Simulation summary

r²SCAN gives Li2NbF6 (10-11) [P-31m] (12.5 Å thin film) a computed band gap of 0.00 eV.
r²SCAN predicts that Pb2SO4F2 (001) [C2/c] (12.3 Å thin film) has a computed band gap of 4.44 eV.
optB88-vdW gives BaI4 [P-1] a computed band gap of 1.56 eV.
HSEsol gives BaAs3 (110) [P2_1/c] (9.9 Å thin film) a computed band gap of 0.00 eV.
r²SCAN predicts that the (100) surface of Ag2CuSnTe4 [I-42m] (9.2 Å film) has a computed band gap of 0.00 eV.
LDA gives CdAl4As4Se (11-20) [R3m] (8.1 Å thin film) a computed band gap of 1.36 eV.
HSE gives CaPt3P (100) [I4mm] (4.0 Å thin film) a computed band gap of 0.00 eV. In the lab, bulk CaPt3P (antiperovskite-based tetragonal, P4/nmm) shows a band gap of 0 eV (a metal, no gap).
HISS predicts that Zn2WMoN4 [P-6m2] has a computed band gap of 1.20 eV.
HSE predicts that RuCoCu2 [P4/mmm] has a computed band gap of 0.00 eV.
r2SCAN+SOC predicts that LaFe2Si (11-20) [R3m] (5.9 Å thin film) has a computed band gap of 0.00 eV.
LDA predicts that the (10-10) surface of CaLa2Te3 [P-3m1] (15.5 Å film) has a computed band gap of 0.00 eV.
HSEsol gives a (100) film of IrCuZnGa (about 10 Å thick, with Ag for the outermost Cu) a computed band gap of 0.00 eV.